Computed values

Ga4NPAs2 (P-4m2) | GFN1-xTB (tight binding) | shear modulus (Hill average): 33.54 GPa | Young's modulus (Hill average): 86.27 GPa | elastic constant C11: 125.9 GPa | elastic constant C12: 34.87 GPa | elastic constant C13: 47.87 GPa | elastic constant C33: 93.65 GPa
KZnCl3 (Pm-3m) | SevenNet-l3i5 (machine-learned potential) | shear modulus (Hill average): 16.39 GPa | Young's modulus (Hill average): 42.45 GPa | elastic constant C11: 52.25 GPa | elastic constant C12: 25.62 GPa | elastic constant C44: 18.83 GPa | Poisson's ratio (Hill average): 0.295
tantalum niobium silicide TaNb$_{2}$Si$_{2}$ (#127) | MACE-MPA-0 (machine-learned potential) | shear modulus (Hill average): 128.6 GPa | Young's modulus (Hill average): 325.1 GPa | elastic constant C11: 383.1 GPa | elastic constant C12: 159.1 GPa | elastic constant C13: 159.4 GPa | elastic constant C33: 347.6 GPa
thallium copper selenide TlCuSe (#194) | PET-OMAD-S (machine-learned potential) | shear modulus (Hill average): 15.60 GPa | Young's modulus (Hill average): 42.19 GPa | elastic constant C11: 91.14 GPa | elastic constant C12: 63.11 GPa | elastic constant C13: 29.17 GPa | elastic constant C33: 47.66 GPa
Ag$_{2}$CuPO$_{4}$ (#1) | SevenNet-l3i5 (machine-learned potential) | shear modulus (Hill average): 14.96 GPa | Young's modulus (Hill average): 41.67 GPa | Poisson's ratio (Hill average): 0.392 | longitudinal speed of sound in a polycrystal: 3.817 km/s | transverse speed of sound in a polycrystal: 1.607 km/s | elastic Debye temperature: 227.7 K
NpCuSbO (#129) | MACE-MPA-0 (machine-learned potential) | shear modulus (Hill average): 30.01 GPa | Young's modulus (Hill average): 80.39 GPa | elastic constant C11: 133.4 GPa | elastic constant C12: 67.37 GPa | elastic constant C13: 67.25 GPa | elastic constant C33: 93.83 GPa
V-Cu-Zn compound V$_{2}$CuZn (#40) | SevenNet-0 (machine-learned potential) | shear modulus (Hill average): 23.00 GPa | Young's modulus (Hill average): 65.57 GPa | Poisson's ratio (Hill average): 0.425 | longitudinal speed of sound in a polycrystal: 4.975 km/s | transverse speed of sound in a polycrystal: 1.792 km/s | elastic Debye temperature: 255.3 K
calcium silver chloride CaAgCl$_{4}$ (#140) | SevenNet-l3i5 (machine-learned potential) | shear modulus (Hill average): 10.57 GPa | Young's modulus (Hill average): 28.80 GPa | elastic constant C11: 50.77 GPa | elastic constant C12: 29.89 GPa | elastic constant C13: 22.47 GPa | elastic constant C33: 64.48 GPa
ZrSn3SSe7 (P3m1) | rVV10 | shear modulus (Hill average): 18.32 GPa | Young's modulus (Hill average): 46.76 GPa | elastic constant C11: 98.58 GPa | elastic constant C12: 27.65 GPa | elastic constant C13: 17.18 GPa
Au$_{2}$In$_{2}$Te$_{3}$S (#5) | PET-OMAD-S (machine-learned potential) | shear modulus (Hill average): 15.10 GPa | Young's modulus (Hill average): 39.90 GPa | Poisson's ratio (Hill average): 0.321 | longitudinal speed of sound in a polycrystal: 2.806 km/s | transverse speed of sound in a polycrystal: 1.440 km/s | elastic Debye temperature: 155.2 K
molybdenum aluminum fluoride MoAlF$_{6}$ (#225) | MACE-MPA-0 (machine-learned potential) | shear modulus (Hill average): 43.26 GPa | Young's modulus (Hill average): 113.9 GPa | elastic constant C11: 267.4 GPa | elastic constant C12: 21.00 GPa | elastic constant C44: 17.55 GPa | Poisson's ratio (Hill average): 0.316
Ca2SnO4 (I4/mmm), at 16 GPa | r2SCAN | shear modulus (Hill average): 91.21 GPa | Young's modulus (Hill average): 238.2 GPa | elastic constant C12: 86.58 GPa | elastic constant C13: 129.3 GPa | elastic constant C33: 374.7 GPa